DFT results

Ga5N2PSbAs (space group Cm) was studied in DFT-PBE, where its ΔH_mix relative to Ga5N2PAs2 (Cm) and Ga5N2PSb2 (Cm) equals -3.526 meV per atom.